{"formula": "Be₂B₂O₅", "sg": "Aea2, no. 41", "xc": "r²SCAN", "volume [Å³/atom]": 7}
{"formula": "wadeite-type K₂Si₄O₉", "xc": "r²SCAN", "formation energy [eV/atom]": -2.9, "experiment": "K2Si4O9 (β): formation enthalpy -4330.4 kJ/mol (298 K)"}